First-principles data

formula & functional & remark & result \\
\hline
single Ru adatom on Cu(100) with 0.25 ML Pd substituted into the top layer & RPBE & not checked against measurements; the added element's arrangement is assumed & adatom migration barrier for hopping in the most favourable direction 0.807 eV; E$_{a}$ for exchange with a surface atom 0.595 eV \\
Pt_1 on W(110) & RPBE & the same calculation in r2SCAN+rVV10 missed its lab check on barriers & adatom migration barrier for hopping in the most favourable direction 0.550 eV \\
Rh_1 on monolayer MoS$_{2}$ & DFT-PBEsol & the same calculation in r2SCAN+rVV10 missed its lab check on barriers & adatom migration barrier for hopping in the most favourable direction 0.869 eV \\
lone copper atom on iridium (111) carrying 25% of a monolayer of carbon & DFT-PBEsol & not checked against measurements; the added element's arrangement is assumed & adatom migration barrier for hopping in the most favourable direction 0.842 eV \\
single Ru adatom on Mo(110) with 0.25 ML Bi substituted into the top layer & RPBE & not checked against measurements; the adatom is metastable, as it's lower once it enters or rearranges the surface; it may sink or react before it hops; the adatom is partly embedded, or the surface buckles under it; the added element's arrangement is assumed & adatom migration barrier for hopping in the most favourable direction 1.162 eV; E$_{a}$ for exchange with a surface atom 0.174 eV \\
single Ru adatom on clean TiC(100) & rev-vdW-DF2 & the same calculation in r2SCAN+rVV10 missed its lab check on barriers & adatom migration barrier for hopping in the most favourable direction 0.465 eV \\
Co_1 on Au(111) & DFT-PBEsol & the same calculation in r2SCAN+rVV10 missed its lab check on barriers & adatom migration barrier for hopping in the most favourable direction 0.115 eV \\
one Al atom adsorbed on the (0001) face of Ru whose fcc hollows are saturated with H & RPBE & the same calculation in r2SCAN+rVV10 missed its lab check on barriers & adatom migration barrier for hopping in the most favourable direction 0.208 eV \\
single Rh adatom on clean TiN(100) & r2SCAN+rVV10 & this method missed its lab check on barriers; the program warned about an electronic state & adatom migration barrier for hopping in the most favourable direction 0.434 eV \\
a single Mo adatom on two layers of pseudomorphic Ru on Rh(111) & DFT-PBEsol & not checked against measurements; the added element's arrangement is assumed & adatom migration barrier for hopping in the most favourable direction 0.607 eV \\
a single Fe adatom on Ni(111) & RPBE & the same calculation in r2SCAN+rVV10 missed its lab check on barriers & adatom migration barrier for hopping in the most favourable direction 0.091 eV \\
a single Zn adatom on bare θ-TaN(0001), ending in Ta & RPBE & the same calculation in r2SCAN+rVV10 missed its lab check on barriers & adatom migration barrier for hopping in the most favourable direction 0.207 eV \\
single Ir adatom on clean TaC(100) & rev-vdW-DF2 & the same calculation in r2SCAN+rVV10 missed its lab check on barriers & adatom migration barrier for hopping in the most favourable direction 0.569 eV \\
single Cu adatom on Co(0001) with 0.25 ML Mg substituted into the top layer & r2SCAN+rVV10 & not checked against measurements; the added element's arrangement is assumed & adatom migration barrier for hopping in the most favourable direction 0.641 eV \\
Ni_1 on Ti(0001) & RPBE & the same calculation in r2SCAN+rVV10 missed its lab check on barriers & adatom migration barrier for hopping in the most favourable direction 0.155 eV \\
Ni_1 on Al(111) & RPBE & the same calculation in r2SCAN+rVV10 missed its lab check on barriers & adatom migration barrier for hopping in the most favourable direction 0.066 eV; E$_{a}$ for exchange with a surface atom 0.255 eV \\
Mo_1 on Hf(0001) & DFT-PBEsol & the same calculation in r2SCAN+rVV10 missed its lab check on barriers; functionals disagree on its spin & adatom migration barrier for hopping in the most favourable direction 0.288 eV \\
single Mg adatom on clean MgO(100) & DFT-PBEsol & the same calculation in r2SCAN+rVV10 missed its lab check on barriers & adatom migration barrier for hopping in the most favourable direction 0.265 eV \\
individual Cu adatom on the (2×1) reconstruction of Ge(100) with all dimer atoms singly H-terminated & DFT-PBEsol & the same calculation in r2SCAN+rVV10 missed its lab check on barriers; a lower route may have been missed; a lower site may have been missed; the adatom is metastable, as it's lower once it enters or rearranges the surface & adatom migration barrier for hopping in the most favourable direction 0.535 eV; hopping diffusion barrier E$_{hop}$ along the next-easiest direction after the easiest 0.535 eV \\
single Pt adatom on clean InP(110) & HSE06//r2SCAN+rVV10 & the same calculation in r2SCAN+rVV10 missed its lab check on barriers; the adatom is metastable, as it's lower once it enters or rearranges the surface; it may sink or react before it hops & adatom migration barrier for hopping in the most favourable direction 0.750 eV; hopping diffusion barrier E$_{hop}$ along the next-easiest direction after the easiest 0.985 eV \\
a single Cu adatom on monolayer WSe2 & HSE06//r2SCAN+rVV10 & the same calculation in r2SCAN+rVV10 missed its lab check on barriers & adatom migration barrier for hopping in the most favourable direction 0.089 eV \\
F_1 on Pd(111) & r2SCAN+rVV10 & this method missed its lab check on barriers; the slab's magnetism may be an artefact & adatom migration barrier for hopping in the most favourable direction 0.179 eV \\
Rh/WC(0001) (W-terminated, clean), single adatom & r2SCAN+rVV10 & this method missed its lab check on barriers & adatom migration barrier for hopping in the most favourable direction 0.666 eV \\